crystal; symmetry; functional; hyperbolic bandwidth [eV]; CIELAB chroma; lightness L*; a*; CIE b*; minimum plasma energy over polarizations [eV]
WTaB3; Cmcm; r2SCAN; 0.00; 8; 86; -2; 8; 3.88
CeMg2Si2-type Pd2BaAs2; -; r2SCAN; 0.00; 5; 68; -1; 5; 3.19
Al3PdNb2; P63/mmc; r2SCAN+rVV10; 0.00; 2; 78; -1; 2; 2.19
Al4Zr2C5; R-3m; r2SCAN+rVV10; 0.00; 20; 65; 10; 17; 1.11
CuMg2; Pnma; r2SCAN+rVV10; 0.00; 1; 92; 0.00; 1; 6.74
Cu2Pt4Ir3; P-3m1; r2SCAN+rVV10; 0.00; 3; 89; 0.00; 3; 4.62
ZnMg2Sr2; Immm; r2SCAN; 0.00; 1; 84; 0.00; -1; 3.08
BiPt2Sb; P-6m2; r2SCAN; 0.00; 5; 86; 1; 5; 6.34